formula; system; functional; remark; gallium-69 contact hyperfine constant [MHz]; axial hyperfine coupling constant b of ⁶⁹Ga (with A∥ = a + 2b) [MHz]
GaN; Mn(Ga), charge +1, spin 3/2, about Cs symmetry, nucleus: Ga with 4 N at 1.93 to 2.02 Å, 3.18 Å from the atom with the most spin; DFT-HSE06; the isotropic part lacks core polarization; 19.8; 1.02